Computed values

Formula  System  Functional  Remark  Cell parameter a [Å]  Lattice parameter b [Å]  Lattice parameter c [Å]
rutile-type TiO2 with 2 substitutional Al on the Ti sublattice and 1 vacancy on the O sublattice per 8-formula-unit cell  most stable configuration found, (101)-oriented film at 50% of the strain needed to lattice-match RuO2, P1 symmetry, axes of the ideal rutile cell  PBEsol  not checked against measurements; the film keeps a shear from its dopants' order  4.561  4.508  2.953